Q: What does PBE give for CIn₂KSb in P4mm (biaxial ε∥ = -1.5%, (001) plane) (remark: doubtful)?
A: The average DOS within approximately ±0.2 eV of the Fermi level is 0.329 states/eV per atom.

Q: What does PW91 give for tungsten platinum oxide (WPtO₄) in Cmmm?
A: The average DOS within approximately ±0.2 eV of the Fermi level is 0.394 states/eV per atom.

Q: What does GFN1-xTB (tight binding) give for Si2CGe in Cm (-1.5% biaxial strain in the (001) plane, other dimensions held)?
A: The average DOS within approximately ±0.2 eV of the Fermi level is 0.348 states/eV per atom, the E_strain is 5.270 meV/atom and the average in-plane normal stress (+ tensile, − compressive) is -3.144 GPa.

Q: What does PBE give for zirconium indium sulfide (Zr₂InS₃) in P3̄m1?
A: The average DOS within approximately ±0.2 eV of the Fermi level is 0.478 states/eV per atom.

Task: estimate the r2SCAN result for intermetallic Co₂TiAl₄ in Cm (-0.75% uniaxial deformation along [001]).
Answer: average DOS within approximately ±0.2 eV of the Fermi level 0.551 states/eV per atom, E_strain 0.340 meV/atom and uniaxial tensile stress (negative in compression) -1.117 GPa

Task: estimate the MS2 result for intermetallic Ag₂CuSn in Pmn2₁.
Answer: average DOS within approximately ±0.2 eV of the Fermi level 0.269 states/eV per atom

Q: What does PBE+D3(BJ) give for SnMoSe2Te2 in P-6m2?
A: The average DOS within approximately ±0.2 eV of the Fermi level is 0.308 states/eV per atom.

Q: What does PBE give for TiAs in P63/mmc?
A: The average DOS within approximately ±0.2 eV of the Fermi level is 0.470 states/eV per atom.

Q: What does PW91 give for a sheet of HfTiSe4 (remark: doubtful)?
A: The average DOS within approximately ±0.2 eV of the Fermi level is 0.140 states/eV per atom.

Q: What does PBEsol give for intermetallic Mg₂PtAg in P4/mmm (strained +3.6% in shear between [100] and [001])?
A: The average DOS within approximately ±0.2 eV of the Fermi level is 0.331 states/eV per atom, the ⟨vF⟩ is 7.918 10⁵ m/s and the τ_shear is 2.565 GPa.

Q: What does PBEsol give for ruthenium nickel silicide (RuNiSi₄) in R3̄m?
A: The average DOS within approximately ±0.2 eV of the Fermi level is 0.349 states/eV per atom.

Task: estimate the r2SCAN result for a 2D sheet of hafnium tantalum selenide (HfTaSe₄) (uniaxially strained in-plane by +2%, normal to a shortest lattice vector).
Answer: average DOS within approximately ±0.2 eV of the Fermi level 0.364 states/eV per atom